Task: estimate the r2SCAN with HSE06 band edges result for interstitial Cu (Cuᵢ) in 4H-silicon carbide (P6₃mc, #186) (Δμ_i = 0 for all elements, relative to the elemental phases) (remark: a lower state may be missing; not checked against measurements).
Answer: ΔH_f (E_F = E_VBM + E_g/2) 4.78 eV and preferred defect charge q with the electron chemical potential at mid-gap 1 e